DFT results

When a neutral C vacancy (site 3 of 5) in Si6C5Ge (Pm) (24-atom cell) is calculated with r2SCAN, the average displacement of first-nearest-neighbor atoms away from the defect site is -0.047 Å and the maximum host-atom displacement is 0.305 Å.
When a neutral Al vacancy in Zn3Al (I4/mmm) (32-atom cell) is calculated with r2SCAN, the average displacement of first-nearest-neighbor atoms away from the defect site is -0.052 Å and the maximum host-atom displacement is 0.070 Å.
When a neutral Ni vacancy (site 1 of 4) in Ca3Ni8In (R3m) (36-atom cell) is calculated with r2SCAN, the average displacement of first-nearest-neighbor atoms away from the defect site is 0.069 Å and the maximum host-atom displacement is 0.227 Å.
When a neutral Sc-on-Mg antisite in Mg3Sc6O (R-3m) (40-atom cell) is calculated with r2SCAN, the average displacement of first-nearest-neighbor atoms away from the defect site is -0.006 Å and the maximum host-atom displacement is 0.056 Å.
When a neutral vacancy on the cesium sublattice in cesium palladium hydride Cs2PdH2 (Pnnm) (30-atom simulation cell) is calculated with r2SCAN, the average displacement of first-nearest-neighbor atoms away from the defect site is 0.290 Å and the maximum host-atom displacement is 0.457 Å.
When a neutral vacancy on the sulfur sublattice (6-fold site) in Zr5P2S4 (R-3m) (33-atom simulation cell) is calculated with r²SCAN+D3(BJ), the average displacement of first-nearest-neighbor atoms away from the defect site is 0.044 Å and the maximum host-atom displacement is 0.099 Å.
When a neutral vacancy on the tungsten sublattice (site 1 of 2) in titanium niobium tungsten nitride TiNbW2N4 (Pmm2) (32-atom simulation cell) is calculated with r2SCAN, the average displacement of first-nearest-neighbor atoms away from the defect site is 0.078 Å and the maximum host-atom displacement is 0.148 Å.
We ran r2SCAN on a neutral vacancy on the yttrium sublattice in Y2SSeH2 (P-3m1) (24-atom simulation cell) and found that its average displacement of first-nearest-neighbor atoms away from the defect site is -0.227 Å and its maximum host-atom displacement is 0.541 Å.
When neutral antisite tin on the selenium sublattice (site 1 of 2) in thallium copper tin selenide Tl2Cu2SnSe4 (Fmm2) (36-atom simulation cell) is calculated with r2SCAN, the average displacement of first-nearest-neighbor atoms away from the defect site is 0.068 Å and the maximum host-atom displacement is 0.551 Å.
When a neutral Fr vacancy in FrSnBr3 (Pm-3m) (35-atom cell) is calculated with r2SCAN, the average displacement of first-nearest-neighbor atoms away from the defect site is 0.110 Å and the maximum host-atom displacement is 0.126 Å.
When neutral antisite sulfur on the copper sublattice in zirconium copper gallium sulfide ZrCuGaS3 (Cmcm) (36-atom simulation cell) is calculated with r2SCAN, the average displacement of first-nearest-neighbor atoms away from the defect site is 0.596 Å and the maximum host-atom displacement is 1.317 Å.
We ran r²SCAN+D3(BJ) on a neutral vacancy on the selenium sublattice (site 2 of 6) in titanium hafnium tantalum selenide TiHfTaSe6 (P3m1) (36-atom simulation cell) and found that its average displacement of first-nearest-neighbor atoms away from the defect site is -0.012 Å and its maximum host-atom displacement is 0.035 Å.
We ran r2SCAN on a neutral Ti-on-Al antisite (next to 3 Al, 1 Cu and 8 Ti) in Ti5Cu2Al3 (P-1) (30-atom cell) and found that its average displacement of first-nearest-neighbor atoms away from the defect site is 0.005 Å and its maximum host-atom displacement is 0.072 Å.
When neutral antisite potassium on the rubidium sublattice in rubidium potassium lithium selenide RbKLi2Se2 (P4mm) (48-atom simulation cell) is calculated with r2SCAN, the average displacement of first-nearest-neighbor atoms away from the defect site is -0.026 Å and the maximum host-atom displacement is 0.072 Å.
When neutral antisite lanthanum on the aluminum sublattice (4-fold site) in intermetallic La2Pt4Al3Sn (P-4m2) (30-atom simulation cell) is calculated with r2SCAN, the average displacement of first-nearest-neighbor atoms away from the defect site is 0.236 Å and the maximum host-atom displacement is 0.247 Å.
We ran r2SCAN on a neutral vacancy on the aluminum sublattice (site 1 of 3) in intermetallic CoPtNi3Al3 (P4mm) (32-atom simulation cell) and found that its average displacement of first-nearest-neighbor atoms away from the defect site is -0.145 Å and its maximum host-atom displacement is 0.280 Å.
We ran PBEsol on neutral antisite plutonium on the platinum sublattice in intermetallic PuPt (Cmcm) (24-atom simulation cell) and found that its average displacement of first-nearest-neighbor atoms away from the defect site is 0.109 Å and its maximum host-atom displacement is 0.266 Å.
We ran r2SCAN on a neutral vacancy on the cadmium sublattice in intermetallic Cs4CdZnPb2 (C2/m) (32-atom simulation cell) and found that its average displacement of first-nearest-neighbor atoms away from the defect site is -1.087 Å and its maximum host-atom displacement is 1.092 Å.
When a neutral Ru vacancy in RuIr3 (P4/mmm) (32-atom cell) is calculated with r2SCAN, the average displacement of first-nearest-neighbor atoms away from the defect site is -0.012 Å and the maximum host-atom displacement is 0.028 Å.
We ran r2SCAN on a neutral vacancy on the arsenic sublattice in B4P2AsSb (R3m) (72-atom simulation cell) and found that its average displacement of first-nearest-neighbor atoms away from the defect site is 0.142 Å and its maximum host-atom displacement is 0.149 Å.
When neutral antisite zinc on the palladium sublattice in intermetallic PdZn3 (I4/mmm) (36-atom simulation cell) is calculated with r2SCAN, the average displacement of first-nearest-neighbor atoms away from the defect site is 0.018 Å and the maximum host-atom displacement is 0.035 Å.
We ran r2SCAN on a neutral vacancy on the palladium sublattice (site 5 of 5) in intermetallic CaLa3Pd12 (P4/mmm) (32-atom simulation cell) and found that its average displacement of first-nearest-neighbor atoms away from the defect site is -0.016 Å and its maximum host-atom displacement is 0.095 Å.
We ran r2SCAN on neutral antisite magnesium on the strontium sublattice in MgCaSrPSb (Cc) (30-atom simulation cell) and found that its average displacement of first-nearest-neighbor atoms away from the defect site is -0.097 Å and its maximum host-atom displacement is 0.273 Å.
When a neutral Pt vacancy (site 3 of 4) in ScFe2Pt9 (P4/mmm) (24-atom cell) is calculated with r2SCAN (remark: not the ground state), the average displacement of first-nearest-neighbor atoms away from the defect site is -0.043 Å and the maximum host-atom displacement is 0.074 Å.
When a neutral vacancy on the gold sublattice (next to 3 Bi and 5 Sb) in In3Au4Sb3Bi2 (Cm) (36-atom simulation cell) is calculated with PBEsol, the average displacement of first-nearest-neighbor atoms away from the defect site is -0.155 Å and the maximum host-atom displacement is 0.237 Å.
We ran r²SCAN+D3(BJ) on a neutral Zr vacancy (site 2 of 2) in Hf3Zr2S9Se (P3m1) (45-atom cell) and found that its average displacement of first-nearest-neighbor atoms away from the defect site is -0.239 Å and its maximum host-atom displacement is 1.025 Å.
When neutral antisite scandium on the zinc sublattice in intermetallic Sc5Pd4Zn (P4/mmm) (40-atom simulation cell) is calculated with r2SCAN, the average displacement of first-nearest-neighbor atoms away from the defect site is 0.118 Å and the maximum host-atom displacement is 0.216 Å.
We ran r2SCAN on a neutral vacancy on the tantalum sublattice (3-fold site) in tantalum molybdenum aluminum carbide Ta3Mo3Al2C4 (P-3m1) (48-atom simulation cell) and found that its average displacement of first-nearest-neighbor atoms away from the defect site is 0.004 Å.
We ran r2SCAN on a neutral vacancy on the chromium sublattice in niobium chromium silicide Nb2Cr3Si (R-3m) (24-atom simulation cell) and found that its average displacement of first-nearest-neighbor atoms away from the defect site is -0.064 Å and its maximum host-atom displacement is 0.075 Å.
We ran r2SCAN on a neutral vacancy on the copper sublattice (site 1 of 4) in intermetallic MgY3Cu8 (Cm) (36-atom simulation cell) and found that its average displacement of first-nearest-neighbor atoms away from the defect site is 0.065 Å and its maximum host-atom displacement is 0.270 Å.
We ran r2SCAN on a neutral vacancy on the magnesium sublattice in intermetallic Mg2WRh3 (P4/mmm) (24-atom simulation cell) and found that its average displacement of first-nearest-neighbor atoms away from the defect site is -0.061 Å and its maximum host-atom displacement is 0.144 Å.
When a neutral Pb-on-Se antisite in Pb7S5Se2 (I4/mmm) (28-atom cell) is calculated with r2SCAN, the average displacement of first-nearest-neighbor atoms away from the defect site is 0.060 Å and the maximum host-atom displacement is 0.346 Å.